First-principles data

r2SCAN predicts that Co_Ni substitution at the Σ3 (111)[11̄0] STGB in CsCl-type NiAl (solute coverage 3.52 atoms/nm²) (remark: the functionals differ on the solute's moment) has a Co dopant magnetic moment of 0.93 μ_B.
PBEsol predicts that Co at the Σ19 (331)[1-10] symmetric tilt grain boundary in fcc Cu (substituting for Cu, 3.59 solute atoms per nm²) (remark: the solute's site lies off the boundary plane) has a Co dopant magnetic moment of 1.41 μ_B.